{"compound": "HfGeSe", "space_group": "P4/nmm, No. 129", "system": "(100) facet, 7.4 Å film", "method": "DFT-HSE06", "calculated band gap [eV]": 0.17}
{"compound": "MnAuAg intermetallic", "space_group": "I4mm, No. 107", "system": "(110) facet, 4.7 Å film", "method": "DFT (LDA)", "calculated band gap [eV]": 0.00}
{"compound": "Ba2MgSeO6", "space_group": "Fm-3m, No. 225", "system": "(110) facet, 11.2 Å film", "method": "DFT (LDA)", "calculated band gap [eV]": 0.96}
{"compound": "Ca2LaBiO6", "space_group": "R-3", "system": "(11-20) surface, 9.0 Å film", "method": "HISS+SOC", "calculated band gap [eV]": 3.73}
{"compound": "YWN3", "space_group": "C2/c", "system": "(001) surface, 5.8 Å film", "method": "TM", "calculated band gap [eV]": 1.81}
{"compound": "BaSr2CrF8", "space_group": "P-1", "system": "(110) surface, 3.5 Å film", "method": "DFT-HSE06", "calculated band gap [eV]": 4.78}
{"compound": "Rb2TaSBr5", "space_group": "I4mm, No. 107", "method": "DD-r2SCANH", "calculated band gap [eV]": 3.81}
{"compound": "TiZn2 Laves phase", "system": "(10-10) facet, 8.6 Å film", "method": "DFT-HSE06", "calculated band gap [eV]": 0.00}
{"compound": "lanthanum iridium oxide LaIrO4", "space_group": "P2_1/c, No. 14", "method": "DFT-PBEsol", "calculated band gap [eV]": 0.00}
{"compound": "Rh5CoAl4 intermetallic", "system": "slab model of the (110) surface, about 8 Å thick, with Cu for the outermost Al", "method": "DFT-r2SCAN", "calculated band gap [eV]": 0.00}
{"compound": "WMoSi2", "space_group": "P4mm", "system": "(110) surface, 11.2 Å film", "method": "MS-PBEl", "calculated band gap [eV]": 0.00}
{"compound": "strontium ruthenium iron germanide SrRuFeGe2", "space_group": "I-4m2, No. 119", "system": "(100) facet, 6.1 Å film", "method": "DFT-PBEsol", "calculated band gap [eV]": 0.00}
{"compound": "lanthanum palladium germanide LaPdGe2", "space_group": "Cmcm, No. 63", "system": "(001) facet, 8.8 Å film", "method": "DFT-r2SCAN", "calculated band gap [eV]": 0.00}
{"compound": "CaIrSn intermetallic", "space_group": "P-62m, No. 189", "system": "(10-10) facet, 6.2 Å film", "method": "DFT-HSE06", "calculated band gap [eV]": 0.00}
{"compound": "ordered Hf0.5Zr0.5B2", "space_group": "P6/mmm, No. 191", "system": "(11-20) facet, 9.4 Å film", "method": "DFT-PBEsol", "calculated band gap [eV]": 0.00}
{"compound": "YNbO4 (yttrium orthoniobate)", "space_group": "P2/c, No. 13", "system": "(010) facet, 16.2 Å film", "measured": "bulk YNbO4 (C2/c): band gap = 4.1 eV", "method": "DFT-HSE06", "calculated band gap [eV]": 4.61}
{"compound": "AlInO3", "space_group": "C2/m", "method": "LDA (VWN)", "calculated band gap [eV]": 2.45}
{"compound": "YCuBi2", "space_group": "P4/nmm", "system": "(100) surface, 4.5 Å film", "method": "N12", "calculated band gap [eV]": 0.00}
{"compound": "tantalum iridium aluminum antimonide Ta2Ir2AlSb", "space_group": "I-42d, No. 122", "system": "(110) facet, 6.4 Å film", "method": "DFT-HSE06", "calculated band gap [eV]": 0.00}
{"compound": "MgHgS2", "space_group": "Cm", "system": "(010) surface, 9.4 Å film", "method": "mTASK", "remark": "doubtful: the cell's symmetry or starting geometry may have kept it from a lower structure", "calculated band gap [eV]": 2.43}
{"compound": "Cd3Zn2SeTe4", "space_group": "R3m, No. 160", "method": "DFT-HSE06", "calculated band gap [eV]": 1.34}
{"compound": "MgSe2", "space_group": "C2/m", "system": "(001) surface, 9.7 Å film", "method": "DFT (LDA)", "calculated band gap [eV]": 1.17}
{"compound": "MgZrPd2 intermetallic", "space_group": "P4/mmm, No. 123", "system": "(110) facet, 9.1 Å film", "method": "HSEsol", "calculated band gap [eV]": 0.00}
{"compound": "Zn3S2Se", "space_group": "Cmc2_1, No. 36", "system": "(110) facet, 3.8 Å film", "method": "HSE12s", "calculated band gap [eV]": 4.17}
{"compound": "LaCo2Zn5 intermetallic", "system": "slab model of the (010) surface, about 7 Å thick (on the ordered crystal's own axes), with Ag for the outermost Zn", "method": "HSEsol", "calculated band gap [eV]": 0.00}
{"compound": "lanthanum yttrium nickel oxide LaYNi2O5", "space_group": "Pm, No. 6", "method": "DFT-HSE06", "calculated band gap [eV]": 3.35}
{"compound": "Sr2Au2Bi intermetallic", "space_group": "Cmmm, No. 65", "system": "(110) facet, 13.5 Å film", "method": "DFT-HSE06", "calculated band gap [eV]": 0.00}
{"compound": "PdNi3In6 intermetallic", "space_group": "P3m1, No. 156", "system": "(11-20) facet, 6.6 Å film", "method": "DFT-HSE06", "calculated band gap [eV]": 0.00}
{"compound": "CrPd2Au6 intermetallic", "space_group": "C2/m, No. 12", "system": "(010) facet, 4.0 Å film", "method": "DFT-HSE06", "remark": "not the ground state", "calculated band gap [eV]": 0.00}
{"compound": "ScCuIn intermetallic", "space_group": "P6_3/mmc, No. 194", "system": "(11-20) facet, 4.5 Å film", "method": "DFT-r2SCAN", "calculated band gap [eV]": 0.00}
{"compound": "indium gallium aluminum selenide In2GaAlSe6", "space_group": "C2/c, No. 15", "method": "DFT-r2SCAN", "calculated band gap [eV]": 1.04}
{"compound": "Ti2Sn3SSe9", "space_group": "Cm, No. 8", "method": "HSE06+D3(BJ)", "calculated band gap [eV]": 0.00}